Computed values

With ωB97M-V/SMD//B3LYP-D4 with no outer waters, we obtain for the aqueous equilibrium [Ce(H2O)9]⁴⁺ + SO4²⁻ ⇌ [Ce(SO4)(H2O)7]²⁺ + 2 H2O (ligand, in any protonation state: sulfate) (remark: this method missed its lab check; the method's mean absolute error on like measurements is 9.3 log units) a common logarithm of the equilibrium binding constant at 25 °C of 21.2 and a standard molar Gibbs energy of reaction at 25 °C of -121.2 kJ mol⁻¹.

Calculations on Os_Zr in baddeleyite (zirconium(IV) oxide) (charge -1, spin 1/2, about C1 symmetry, nucleus: O with 1 Os at 2.02 Å and 2 Zr at 2.04 to 2.09 Å, 2.02 Å from the atom with the most spin) with DFT-HSE06 yield a ¹⁷O A-tensor eigenvalue of smallest magnitude of 1.89 MHz, a principal component of A(¹⁷O) with the second-largest magnitude of 4.69 MHz, a principal component of A(¹⁷O) with the largest absolute value of -12.1 MHz and a core contribution to the ¹⁷O Fermi contact term of 2.47 MHz.

With PBEsol ΔSCF on r2SCAN+rVV10 geometries, we obtain for a C atom (in C10H24N3W; bonded to 3 H and N; one of 2 alike) of the adsorbed product of the step O-H* + W(NtBu)2(NMe2)2 → O-W(NtBu)2(NMe2)* + HNMe2 on α-Al2O3 (0001) (hydroxylated, bridging OH: 15.3 nm⁻²) (coverage 0.73 per nm²) (remark: not checked against measurements; the product may have lower forms) a C 1s CLS vs. C bonded to 3 H and N in the free W(NtBu)2(NMe2)2 molecule of -1.40 eV.

With BEEF-vdW on rescaled rev-vdW-DF2 geometries, we obtain for subsurface P interstitial in Pt(111) (2.1 P atoms/nm², most stable site up to 2.15 Å deep) (remark: the same calculation in rev-vdW-DF2 missed its lab check on pure metals) an energy of absorption per P atom from PH3 gas with release of 3/2 H2 gas (negative if exothermic) of -1.44 eV and an energy difference ΔE with respect to P at the surface adsorption site of 0.77 eV.

With r2SCAN+rVV10, we obtain for one He atom in amorphous-phase GeSe (at one cell's bottleneck, in a ring of 11 Ge and 8 Se atoms, centred 2.29 Å from the nearest atom of the undisturbed glass, closest contact He to Ge 2.53 Å, at the transition state) (remark: a learned potential made the glass) a helium partial charge from Bader analysis of -0.06 e, a maximum host-atom displacement of 0.26 Å and a strain energy E_strain of the host glass of 0.15 eV.

Calculations on SiHCl3 adsorbed on Si-terminated MnP-type RhSi(011) (axes b < a < c) precovered with 3.8 PF3 per nm² (1.58 nm² cell) with r2SCAN+rVV10//rev-vdW-DF2 (remark: the same calculation in rev-vdW-DF2 missed its lab check on clean surfaces) yield an adsorption energy ΔE_ads (exothermic negative) of -0.47 eV.

With DFT-r2SCAN, we obtain for Al on Ga's site next to a vacancy of Ga in InGaZnO4 [P2/m] (with its cations ordered, net spin 1 μB at charge -2 and 0 μB at charge -3, in a metastable form at charge -3) (remark: this method missed its lab check) a charge-state transition level (2-/3-) referenced to the VBM of 1.00 eV and a charge-state transition level (2-/3-) under the CBM of 0.79 eV.

With TASK, we obtain for an O vacancy with added 2 H near the interface of HfO2/SiO2 on Si(001) (model 2) (0.0 Å into the Si from interface 1, the upper (001) face of Si against SiO2) (remark: one site in one model; shallow levels aren't counted) a thermodynamically stable charge state across the entire band gap of Si of 0.00 e.